amorphous Ga-Zn oxide (Ga:Zn = 1:2), O atom (bonded to 4 Zn; 3.73 Å from the defect) at interstitial H (charge +1; as a hydroxyl; nearest metals Zn at 2.3 Å, Zn at 2.5 Å, Ga at 2.6 Å, Zn at 2.8 Å and Zn at 2.9 Å) / LAK on r2SCAN geometries (remark: such values missed their lab check; a learned potential made the glass) / quadrupole coupling C_Q of ¹⁷O: -1.08 MHz
low-density amorphous InGaZnO₄ (5.24 g/cm³), O atom (bonded to 2 Ga and 1 Zn; 3.98 Å from the defect) at an O vacancy (charge +2; the missing O was bonded to 1 In and 2 Ga; nearest metals Ga at 2.0 Å, In at 2.6 Å, Zn at 2.8 Å, Ga at 2.8 Å and Ga at 3.2 Å) / LAK on r2SCAN geometries (remark: such values missed their lab check; a learned potential made the glass; includes a lasting rearrangement of the glass; the sign means little, as η is near 1) / quadrupole coupling C_Q of ¹⁷O: 4.78 MHz
amorphous indium gallium zinc oxide with an atomic ratio of In:Ga:Zn = 3:2:1, O atom (bonded to 3 In and 1 Ga at 1.87 to 2.37 Å), pristine structure from quench run 6 / r2SCAN with semicore states (remark: such values missed their lab check; a learned potential made the glass) / quadrupole coupling C_Q of ¹⁷O: 3.00 MHz
amorphous indium gallium zinc oxide with an atomic ratio of In:Ga:Zn = 2:1:1, O atom (bonded to 3 Ga; 3.30 Å from the defect) at an O vacancy with one H 3.1 Å away (charge -1; as H on metal; the missing O was bonded to 1 Ga and 2 Zn; the metals nearest to the vacant site are Zn at 1.6 Å, Ga at 1.6 Å, Zn at 2.2 Å, Zn at 2.6 Å and In at 3.3 Å) / HSE06 on r2SCAN geometries (remark: such values missed their lab check; a learned potential made the glass; the structure isn't a minimum in HSE06; it may ionize in a larger cell; metals trap two of the electrons, and in HSE06 such forms are almost never as stable as charge +1) / quadrupole coupling C_Q of ¹⁷O: 4.52 MHz
amorphous In-Ga-Zn oxide (In:Ga:Zn = 5:1:6), O atom (bonded to 1 In and 3 Zn; 3.12 Å from the defect) at an O vacancy holding two H (charge 0; as two H on metals; the missing O was bonded to 4 Zn; nearest metals Zn at 1.9 Å, Zn at 1.9 Å, Zn at 1.9 Å, Zn at 2.2 Å and Ga at 3.5 Å) / HSE06 on r2SCAN geometries (remark: such values missed their lab check; a learned potential made the glass) / quadrupole coupling C_Q of ¹⁷O: -1.27 MHz
amorphous indium gallium zinc oxide with an atomic ratio of In:Ga:Zn = 4:1:1, O atom (bonded to 4 In at 2.10 to 2.25 Å), pristine structure from quench run 7 / r2SCAN with semicore states (remark: such values missed their lab check; a learned potential made the glass) / quadrupole coupling C_Q of ¹⁷O: -2.23 MHz
amorphous indium gallium zinc oxide with an atomic ratio of In:Ga:Zn = 2:3:1, O atom (bonded to 3 In; 3.57 Å from the defect) at an O vacancy (charge 0; the missing O was bonded to 2 In and 1 Ga; nearest metals Ga at 1.5 Å, In at 1.7 Å, In at 2.5 Å, Ga at 2.8 Å and Zn at 3.1 Å) / HSE06 on r2SCAN geometries (remark: such values missed their lab check; a learned potential made the glass) / quadrupole coupling C_Q of ¹⁷O: 6.22 MHz
amorphous InZnO_x (In/Zn = 2/1), O atom (bonded to 1 In and 2 Zn at 1.92 to 2.17 Å), pristine structure from quench run 3 / LAK on r2SCAN geometries (remark: such values missed their lab check; a learned potential made the glass) / quadrupole coupling C_Q of ¹⁷O: -1.91 MHz
amorphous InGaO_x (In/Ga = 1/2), O atom (bonded to 1 In and 2 Ga; 3.34 Å from the defect) (the higher in coupling of 2 such) at an O vacancy (charge 0; the missing O was bonded to 3 In and 1 Ga; nearest metals In at 1.7 Å, Ga at 2.1 Å, In at 2.3 Å, In at 2.4 Å and Ga at 3.0 Å) / r²SCAN (remark: such values missed their lab check; a learned potential made the glass) / quadrupole coupling C_Q of ¹⁷O: -2.55 MHz / field-gradient asymmetry η: 0.85
amorphous GaZnO_x (Ga/Zn = 2/1), O atom (bonded to 3 Ga; 3.61 Å from the defect) at interstitial H (charge -1; as a hydroxyl; nearest metals Ga at 2.4 Å, Zn at 2.5 Å, Zn at 2.6 Å, Zn at 2.6 Å and Ga at 2.7 Å) / r²SCAN (remark: such values missed their lab check; a learned potential made the glass; metals trap two of the electrons; includes a lasting rearrangement of the glass) / quadrupole coupling C_Q of ¹⁷O: 6.14 MHz / field-gradient asymmetry η: 0.37
amorphous indium gallium zinc oxide with an atomic ratio of In:Ga:Zn = 2:1:3, O atom (bonded to 2 In and 1 Ga at 1.89 to 2.19 Å), pristine structure from quench run 6 / LAK on r2SCAN geometries (remark: such values missed their lab check; a learned potential made the glass) / quadrupole coupling C_Q of ¹⁷O: 5.15 MHz
amorphous InGaO_x (In/Ga = 1/5), O atom (bonded to 1 In and 2 Ga; 3.18 Å from the defect) at interstitial H (charge -1; as H on metal; nearest metals Ga at 1.6 Å, Ga at 2.3 Å, Ga at 2.4 Å, Ga at 2.8 Å and Ga at 3.0 Å) / LAK on r2SCAN geometries (remark: such values missed their lab check; a learned potential made the glass; usually not the lowest form at this charge) / quadrupole coupling C_Q of ¹⁷O: 4.27 MHz